First-principles data

reaction Rh(acac)3* → Rh(CH3C(O)CHC(CH2)O)(acac)2* + H* on Rh(111) precovered with 23.5 B per nm², 1.57 nm² cell, acac: acetylacetonate
functional: harmonic transition-state theory on RPBE//rev-vdW-DF2
remark: the surface itself rearranges; the layer rearranges into a higher form than its reference, and a lower one may exist; the layer has a lower arrangement that the search missed; the search may have missed a lower arrangement of the layer
300 °C reverse rate constant per site at unit coverages, log10(k/s⁻¹): -8.9

reaction Co(cyclo[CCHCHCHCH])* → Co* + cyclo[CCHCHCHCH]* on Co/Si-terminated CoSi(100) precovered with 15.4 Si per nm², simulation cell of 1.17 nm² in the surface plane
functional: harmonic transition-state theory on RPBE//rev-vdW-DF2
remark: the surface itself rearranges; the layer rearranges into a higher form than its reference, and a lower one may exist; the barrier may be too high, as the path starts above the reactants' lowest state; the saddle has no imaginary mode on a rigid slab
300 °C reverse rate constant per site at unit coverages, log10(k/s⁻¹): -5.1

the reaction W((CH3)3CN)2* → W((CH3)3CN)* + (CH3)3CN* on W(110)
functional: harmonic transition-state theory on optB88-vdW//rev-vdW-DF2
remark: the same calculation in rev-vdW-DF2 missed its lab check on barriers; a bond is so stretched that an adsorbate may be little more than its pieces; a ligand is bound by another atom than usual; no saddle, and the path may rise further
300 °C reverse rate constant per site at unit coverages, log10(k/s⁻¹): 1.4

reaction Cu(iPr-amd)* + H* → Cu* + HiPr-amd* on Al-terminated θ-CuAl2(001), HiPr-amd: N,N'-diisopropylacetamidine, iPr-amd: N,N'-diisopropylacetamidinate
functional: harmonic transition-state theory on rev-vdW-DF2
remark: this method missed its lab check on barriers; the surface itself rearranges; the saddle is only one stage's, and another may be higher; DFT didn't follow the whole path
300 °C reverse rate constant per site at unit coverages, log10(k/s⁻¹): 4.5

Al(CH3)Cl2(ads) → AlCl2(ads) + CH3(ads) on Ru(0001)
functional: harmonic transition-state theory on optB88-vdW//rev-vdW-DF2
remark: the same calculation in rev-vdW-DF2 missed its lab check on barriers; no saddle, as the path falls straight to the products
300 °C reverse rate constant per site at unit coverages, log10(k/s⁻¹): 10.2
log10 γ at 300 °C, γ = reaction probability per gas-surface collision: 0.0

elementary step CO2* + * → CO* + O* on tetragonal WSi2(112) with Si termination
functional: harmonic transition-state theory on rev-vdW-DF2
remark: this method missed its lab check on barriers; the surface itself rearranges
300 °C reverse rate constant per site at unit coverages, log10(k/s⁻¹): 6.5

the reaction Mo(NH3)F4* → MoF4* + NH3* on Mo/N-terminated β-Mo2N(001)
functional: harmonic transition-state theory on optB88-vdW//rev-vdW-DF2
remark: the same calculation in rev-vdW-DF2 missed its lab check on barriers; the program warned about an electronic state; the barrier may be too low, as DFT didn't follow the whole path
300 °C reverse rate constant per site at unit coverages, log10(k/s⁻¹): 3.1

reaction SiH3SiH2* → SiH3* + SiH2* on Si/Ti-terminated C54-TiSi2(131) (axes a < b < c)
functional: harmonic transition-state theory on RPBE//rev-vdW-DF2
300 °C reverse rate constant per site at unit coverages, log10(k/s⁻¹): 5.2